Calculations on a single gas-phase pair of neutral Ar and Ru atoms (lowest electronic state found, spin-unrestricted) with scalar-relativistic r²SCAN yield an expectation value of the total spin-squared operator S² at r = 2 Å of 2.01, an expectation value of the total spin-squared operator S² at r = 2.2 Å of 6.01, an expectation value of the total spin-squared operator S² at r = 2.4 Å of 6.00, an expectation value of the total spin-squared operator S² at r = 2.6 Å of 6.00, an expectation value of the total spin-squared operator S² at r = 2.8 Å of 6.00 and an expectation value of the total spin-squared operator S² at r = 3 Å of 6.00.
With LAK on r²SCAN geometries, we obtain for an O atom (bonded to 3 In and 1 Zn; 2.76 Å from the defect) at an O vacancy holding two H (charge +2; as one H on metal and a hydroxyl; the missing O was bonded to 4 In; nearest metals In at 2.0 Å, In at 2.1 Å, In at 2.4 Å, In at 2.6 Å and In at 3.5 Å) in amorphous oxide of In and Zn in the atomic ratio 1:1 (remark: such values missed their lab check; a learned potential made the glass) a nuclear quadrupole coupling constant C_Q of ¹⁷O of 1.51 MHz.
With r²SCAN+rVV10 on rescaled rev-vdW-DF2 geometries, we obtain for Pt in place of one W atom 1.5 Å below the W(100) surface (remark: the same calculation in rev-vdW-DF2 missed its lab check on pure metals) a formation energy of substitutional Pt on the W site (referenced to the elemental solids) of 0.57 eV and a solute segregation energy (zero at the corresponding site 4.6 Å deep, negative where this site is more stable) of -0.26 eV.
With HSE06 on r²SCAN+rVV10 geometries, we obtain for polar orthorhombic (Pca21) ZrO₂ with Sc on 6.25% of the cation sites and compensating vacancies on 1.56% of the O sites ((111) film at +3% biaxial strain, one quasi-random Zr30Sc2O63 cell) (remark: not checked against measurements; the polar phase is strongly distorted) a calculated energy band gap (counting any defect levels) of 5.07 eV.